Simulation summary

We ran r2SCAN+rVV10 on BiEuSr₂O₃ (C2) and found that its calculated density is 5.01 g/cm^3, its energy relative to competing phases is 463 meV per atom, its atomization energy per atom is 4.66 eV per atom and its Fermi-level density of states is 0.52 per eV per atom.
When CoFeFrAs₂ (P4/nmm) is calculated with r2SCAN, the volume is 23.4 Å³ per atom.
When GaAgP₂S₆ (P2/c) is calculated with r2SCAN+rVV10, the ΔHf is -0.40 eV per atom.
We ran r2SCAN on TmAuIn (P-62m) and found that its bulk elastic modulus is 99 GPa.
We ran r2SCAN on BeNi₄V (P4/nmm) and found that its ΔHf is -0.29 eV per atom.
When SnLi₃ (R3̄m) is calculated with r2SCAN, the volume is 17.9 Å³ per atom.
When HfMg₂Se₄ (Cmmm) is calculated with r2SCAN, the ΔHf is -1.48 eV per atom.
When γ-CuBr (F-43m) is calculated with rev-vdW-DF2, the ΔHf is -0.24 eV per atom. Measurements on it find a formation enthalpy of -104.6 kJ/mol (sphalerite).
We ran PBE on CaO₂H₂ (Pnma) and found that its calculated smallest valence-to-conduction band separation at the same k-point is 4.28 eV.
We ran r2SCAN on Ba₂CuO₄H₂ (P2₁/m) and found that its calculated smallest valence-to-conduction band separation at the same k-point is 1.21 eV.
When CrFe₄O₈ (R3m) is calculated with r2SCAN+U, the highest magnetic moment on any atom is 3.91 μB, the μ_0M_s is 0.66 T and the energy gain of the FM state over the most stable alternative spin configuration is -222 meV per magnetic atom.
We ran r2SCAN on WCrN₂ (Amm2) and found that its modulus of rigidity (G) is 126 GPa and its Young's modulus is 327 GPa.